First-principles data

We ran r2SCAN on Nb₇As₄ in C2/m and found that its 4d orbital population per Nb atom (occupied states) is 4.4, its centroid of the occupied Nb 4d PDOS (E_F = 0) is -2.83 eV, its 4s orbital population per As atom (occupied states) is 1.4, its centroid of the occupied As 4s PDOS (E_F = 0) is -12.64 eV, its 4p orbital population per As atom (occupied states) is 3.5 and its centroid of the occupied As 4p PDOS (E_F = 0) is -4.91 eV.
When RuLi₂NaH₅ in Immm is calculated with r2SCAN, the 4d orbital population per Ru atom (occupied states) is 7.7, the normalized first moment of the occupied Ru 4d projected density of states about the VBM is -1.55 eV, the 1s orbital population per H atom (occupied states) is 1.3 and the normalized first moment of the occupied H 1s projected density of states about the VBM is -3.91 eV.
We ran r²SCAN+rVV10 on C₁₀H₆Cl₄CuI₂N₂ in C2/m and found that its 3d orbital population per Cu atom (occupied states) is 9.3, its normalized first moment of the occupied Cu 3d projected density of states about the VBM is -2.04 eV, its 2p orbital population per C atom (occupied states) is 2.7, its normalized first moment of the occupied C 2p projected density of states about the VBM is -5.34 eV, its 2p orbital population per N atom (occupied states) is 3.4 and its normalized first moment of the occupied N 2p projected density of states about the VBM is -5.05 eV.
When YCeS₂F₂ in P4mm is calculated with r2SCAN, the 5d orbital population per Ce atom (occupied states) is 1.3, the centroid of the occupied Ce 5d PDOS (E_F = 0) is -4.48 eV, the 4f orbital population per Ce atom (occupied states) is 1.2, the centroid of the occupied Ce 4f PDOS (E_F = 0) is -0.51 eV, the 4d orbital population per Y atom (occupied states) is 1.2 and the centroid of the occupied Y 4d PDOS (E_F = 0) is -4.48 eV.
When Cs3LaTe2O9 in P63/mmc is calculated with r2SCAN, the 5s orbital population per Te atom (occupied states) is 0.7, the normalized first moment of the occupied Te 5s projected density of states about the VBM is -9.10 eV, the 5p orbital population per Te atom (occupied states) is 1.3, the normalized first moment of the occupied Te 5p projected density of states about the VBM is -4.77 eV, the 2p orbital population per O atom (occupied states) is 5.0 and the normalized first moment of the occupied O 2p projected density of states about the VBM is -1.88 eV.
When SnIrTe4 in C2/m is calculated with r²SCAN+rVV10, the 5s orbital population per Sn atom (occupied states) is 1.5, the centroid of the occupied Sn 5s PDOS (E_F = 0) is -7.41 eV, the 5p orbital population per Sn atom (occupied states) is 2.3, the 5d orbital population per Ir atom (occupied states) is 8.1, the centroid of the occupied Ir 5d PDOS (E_F = 0) is -2.88 eV and the 5s orbital population per Te atom (occupied states) is 1.8.
When BiMoS in C2/m is calculated with r²SCAN+rVV10, the 3p orbital population per S atom (occupied states) is 4.3 and the centroid of the occupied S 3p PDOS (E_F = 0) is -4.47 eV.
When CdNaPSe₄ in I-4 is calculated with r²SCAN+rVV10, the 4d orbital population per Cd atom (occupied states) is 10, the normalized first moment of the occupied Cd 4d projected density of states about the VBM is -7.76 eV, the 3p orbital population per P atom (occupied states) is 2.9, the 4p orbital population per Se atom (occupied states) is 4.7 and the normalized first moment of the occupied Se 4p projected density of states about the VBM is -1.82 eV.
When Al₃Cu₇La₂ in P2/m is calculated with r2SCAN, the 5d orbital population per La atom (occupied states) is 2.6, the centroid of the occupied La 5d PDOS (E_F = 0) is -2.33 eV, the 4f orbital population per La atom (occupied states) is 0.2, the centroid of the occupied La 4f PDOS (E_F = 0) is -2.12 eV, the 3d orbital population per Cu atom (occupied states) is 9.7 and the centroid of the occupied Cu 3d PDOS (E_F = 0) is -3.21 eV.
When PaKTe₂ in R-3m is calculated with r²SCAN+rVV10, the 3p orbital population per K atom (occupied states) is 6.0, the centroid of the occupied K 3p PDOS (E_F = 0) is -15.35 eV, the 6d orbital population per Pa atom (occupied states) is 2.6, the 5f orbital population per Pa atom (occupied states) is 1.9, the centroid of the occupied Pa 5f PDOS (E_F = 0) is -0.83 eV and the 5s orbital population per Te atom (occupied states) is 1.7.
When Ca₃La₃B₅O₁₅ in P6₃mc is calculated with r2SCAN, the 2p orbital population per O atom (occupied states) is 5.0 and the normalized first moment of the occupied O 2p projected density of states about the VBM is -2.57 eV.
When AgBaAs₂ in Cmcm is calculated with r²SCAN+rVV10, the 4p orbital population per As atom (occupied states) is 4.0 and the centroid of the occupied As 4p PDOS (E_F = 0) is -2.77 eV.
We ran r2SCAN on PbNa₈O₆ in R-3 and found that its 6s orbital population per Pb atom (occupied states) is 1.2, its normalized first moment of the occupied Pb 6s projected density of states about the VBM is -6.29 eV, its 6p orbital population per Pb atom (occupied states) is 1.0, its normalized first moment of the occupied Pb 6p projected density of states about the VBM is -2.22 eV, its 2p orbital population per O atom (occupied states) is 5.2 and its normalized first moment of the occupied O 2p projected density of states about the VBM is -0.78 eV.
We ran r²SCAN+rVV10 on Ag₂Ba₅N in Fmmm and found that its 5p orbital population per Ba atom (occupied states) is 6.0, its centroid of the occupied Ba 5p PDOS (E_F = 0) is -14.27 eV, its 4d orbital population per Ag atom (occupied states) is 9.9, its centroid of the occupied Ag 4d PDOS (E_F = 0) is -4.96 eV, its 2p orbital population per N atom (occupied states) is 4.7 and its centroid of the occupied N 2p PDOS (E_F = 0) is -2.10 eV.
We ran r2SCAN on GaY₃O in Cmcm and found that its 2p orbital population per O atom (occupied states) is 4.9 and its centroid of the occupied O 2p PDOS (E_F = 0) is -5.78 eV.
We ran r²SCAN+rVV10 on C₈H₆CuN₃ in P2₁/c and found that its 1s orbital population per H atom (occupied states) is 0.7 and its normalized first moment of the occupied H 1s projected density of states about the VBM is -7.41 eV.